| crystal | case | theory | shortest bond from adsorbate Si to surface Ru [Å] | shortest bond from adsorbate Si to surface Si [Å] | shortest bond from adsorbate H to surface Ru [Å] | longest Si-H bond length within the adsorbate [Å] | Si-I bond length within the adsorbate [Å] |
|---|---|---|---|---|---|---|---|
| SiH₂I adsorption on the Ru/Si-terminated CsCl-type RuSi(110) surface bearing 5.1 I per nm² | 0.97 nm² of surface per periodic cell | rev-vdW-DF2 | 2.43 | 2.81 | 1.72 | 1.70 | 2.48 |